DFT results

[r2SCAN meta-GGA] Pd3CdK4O8 in C2/m, no. 12: distance to the next valence band = 0.29 eV
[r2SCAN meta-GGA] Li2TaSbO6 in R3: distance to the next valence band = 0.00 eV
[r2SCAN+rVV10] AuK2Sb in Cmcm, no. 63: distance to the next valence band = 0.55 eV
[r2SCAN meta-GGA] BaTl2P4O12 in I-4, no. 82: distance to the next valence band = 0.47 eV
[r2SCAN+rVV10] C12H8FN2O2V in P-1, no. 2: distance to the next valence band = 0.08 eV
[r2SCAN meta-GGA] Na3SF in Pnma, no. 62: distance to the next valence band = 0.00 eV
[r2SCAN+rVV10] CdTe in P63/m: distance to the next valence band = 0.13 eV
[r2SCAN meta-GGA] Ce(AsO4)Br in C2/m: distance to the next valence band = 0.40 eV
[r2SCAN+rVV10] TbNdCl3 in C2/m, no. 12: distance to the next valence band = 0.16 eV
[r2SCAN+rVV10] (NH4)2MoS4 in Pnma: distance to the next valence band = 0.00 eV
[r2SCAN meta-GGA] Li2CaZrS4 in P2/m: distance to the next valence band = 0.00 eV
[r2SCAN+rVV10] ordered In0.875Al0.125As in F-43m, no. 216: distance to the next valence band = 0.00 eV
[r2SCAN+rVV10] C5H11KO8S in P2_1, no. 4: distance to the next valence band = 0.00 eV
[r2SCAN+rVV10] AgTeAt in C2/m, no. 12: distance to the next valence band = 0.02 eV
[r2SCAN meta-GGA] Ba2GeF8 in C2/m, no. 12: distance to the next valence band = 0.00 eV
[r2SCAN+rVV10] NiKRbH6 in P3m1, no. 156: distance to the next valence band = 0.25 eV
[r2SCAN+rVV10] C13H19NO5 in P2_1, no. 4: distance to the next valence band = 0.02 eV
[r2SCAN meta-GGA] delafossite ScAgO2: distance to the next valence band = 1.01 eV
[r2SCAN+rVV10] In4Cu3AgTe8 in P1, no. 1: distance to the next valence band = 0.00 eV
[r2SCAN meta-GGA] CsRb2AcF6 in C2/m: distance to the next valence band = 0.08 eV
[r2SCAN meta-GGA] Ta2Ca4O9 in P6_3/m, no. 176: distance to the next valence band = 0.00 eV
[r2SCAN meta-GGA] Ga3LiRb2F12 in R-3m, no. 166: distance to the next valence band = 0.00 eV
[r2SCAN+rVV10] C7H11NO5 in P-1, no. 2: distance to the next valence band = 0.28 eV
[r2SCAN+rVV10] C6H4Br2S3 in P2_1/c, no. 14: distance to the next valence band = 0.00 eV